DFT results

Q: What does r2SCAN give for a (10-13)-oriented surface of Al2 Fe3 V1 (P-3m1, #164)?
A: The work function is 4.49 eV.

Q: What does r2SCAN give for a (112)-oriented surface of Au13 Pt2 (P-1, #2)?
A: The work function is 5.29 eV.

Q: What does r2SCAN+rVV10 give for the (010) surface of Th5As4Se (Immm)?
A: The work function is 3.06 eV.

Q: What does r2SCAN give for the (21-31) surface of LiAg3Au3 (P63/m)?
A: The work function is 4.35 eV.

Task: estimate the r2SCAN result for the (221) surface of Fe2Ni5Ga (Cmmm).
Answer: work function 4.93 eV

Task: estimate the r2SCAN result for a (11-22)-oriented surface of Ge3 Y5 (P6_3/mcm, #193).
Answer: work function 3.24 eV

Task: estimate the r2SCAN result for a (114)-oriented surface of Co5 Fe1 Ga2 (I4/mmm, #139).
Answer: work function 4.81 eV

Task: estimate the r2SCAN result for a (130)-oriented surface of CrB-type ZrAl.
Answer: work function 4.09 eV